DFT results

1. cubic HfRh3B (hafnium rhodium boride) [Pm-3m], (110) facet: DFT-r2SCAN WF 4.0 eV
2. monoclinic Sc5Se2 (scandium selenide) [C2/c], (510) facet: DFT-r2SCAN WF 3.2 eV
3. orthorhombic PrRhSi2 (praseodymium rhodium silicide) [Cmcm], (100) facet: DFT-r2SCAN WF 4.0 eV
4. hexagonal Ta5Ge3B (21-30) [P63/mcm]: r2SCAN+rVV10 WF 4.6 eV
5. V5SiB2 T2 phase (001): DFT-r2SCAN WF 4.7 eV
6. Ti2NbAl [Cmcm], (010) surface: DFT-r2SCAN WF 4.5 eV
7. orthorhombic MoCoB2 (molybdenum cobalt boride) [Pnma], (210) facet, nonmagnetic calculation: DFT-r2SCAN WF 4.9 eV
8. tetragonal pentamolybdenum trisilicide (411): DFT-PBEsol WF 4.4 eV
9. Ba2MnZn2As2O2 [I4/mmm], (103) surface: DFT-r2SCAN WF 2.0 eV
10. VRh4Pt4 [I4/mmm], (301) surface: DFT-r2SCAN WF 5.2 eV
11. Ta2Ga [I4/mcm], (321) surface: DFT-r2SCAN WF 4.1 eV
12. hexagonal Sc2CdN (scandium cadmium nitride) [P63/mmc], (10-10) facet: DFT-r2SCAN WF 3.3 eV
13. rhombohedral CrTi3Se8 (chromium titanium selenide) [R-3m], (0001) facet: r2SCAN+rVV10 WF 6.0 eV
14. tetragonal intermetallic YSc2Mg2 (101) [I4/mmm]: DFT-PBEsol WF 3.3 eV
15. monoclinic intermetallic Sr2Zn2In (11-1) [C2/c]: DFT-r2SCAN WF 2.9 eV
16. rhombohedral Sn5Te6 (tin telluride) [R-3m], (0001) facet: r2SCAN+rVV10 WF 5.1 eV
17. tetragonal intermetallic YZrRu2 (103) [P4/mmm]: r2SCAN+rVV10 WF 3.5 eV
18. tetragonal intermetallic Pt2Cd (116) [I41/amd]: RPBE WF 4.7 eV
19. tetragonal intermetallic Sc4AgCd3 (118) [P4/mmm]: DFT-r2SCAN WF 3.6 eV
20. β-tantalum (301) [P42/mnm]: DFT-PBEsol WF 4.0 eV; vs measured: Ta (body-centered cubic, Im-3m): work function 4.12 eV (thermionic)
21. hexagonal intermetallic YPt2Sn (10-11) [P63/mmc]: r2SCAN+rVV10 WF 3.5 eV
22. monoclinic Nb2NiAs (niobium nickel arsenide) [P21/m], (100) facet, nonmagnetic calculation: DFT-r2SCAN WF 4.4 eV
23. orthorhombic CaMgPt2P2 (calcium magnesium platinum phosphide) [Pmc21], (100) facet: DFT-r2SCAN WF 2.1 eV
24. tetragonal LuPt2Si2 (lutetium platinum silicide) [I4/mmm], (112) facet: DFT-r2SCAN WF 4.5 eV